{"formula": "gaseous WCl5(NiPr2)⁺", "case": "doublet, cation of: pentachloro(diisopropylamido)tungsten", "xc": "ωB97X-D3(BJ)", "remark": "the ion is at best metastable", "largest Cl–W–N bond angle [deg]": 180}